Within HSE06 ΔSCF on r2SCAN+rVV10 geometries, a surface Al atom (bonded to 5 O; 2.4 Å below the adsorbate-free surface's top heavy atom) beside intact adsorbed HfCl4 on bare amorphous Al2O3 (coverage 0.90 per nm²) (remark: its lab check passed, but had no case like this; one small patch, and a learned potential made the glass; at best metastable, as a reacted form is lower) is found to have a ΔBE(Al 2p3/2) vs. the substrate peak of 0.32 eV.
An Al atom (bonded to H and N, and to 2 Ni of the surface) of intact adsorbed AlH3(NMe3) on bare (110) face of NiAl (coverage 1.08 per nm²) was studied in RPBE ΔSCF on r2SCAN+rVV10 geometries (remark: its lab check passed, but had no case like this), where its ΔBE(Al 2p3/2) vs. the substrate peak equals 0.79 eV.
Within PBEsol ΔSCF on r2SCAN+rVV10 geometries, a surface Al atom (bonded to 6 Ru and 3 Al, and to Ti of the adsorbate; level with the adsorbate-free surface's top heavy atom) beside intact adsorbed Ti(NMe2)4 on bare (110) face of RuAl (coverage 1.00 per nm²) (remark: its lab check passed, but had no case like this) is found to have a ΔBE(Al 2p3/2) vs. the substrate peak of 0.34 eV.
An Al atom (in AlClH2N; bonded to N and Cl, and to 2 N of the surface) of the adsorbed product of the step N-AlMeCl* + NH3 → N-AlCl(NH2)* + CH4 (earlier: AlMe2Cl monomer binds at N-H and loses Me as CH4) on AlN(101̄0) fully covered with Al-NH₂ and N-H groups (one NH₂ per top Al, one H per top N) (coverage 1.08 per nm²) was studied in HSE06 ΔSCF on r2SCAN+rVV10 geometries (remark: its lab check passed, but had no case like this; the product may have lower forms), where its ΔBE(Al 2p3/2) vs. the substrate peak equals 0.71 eV.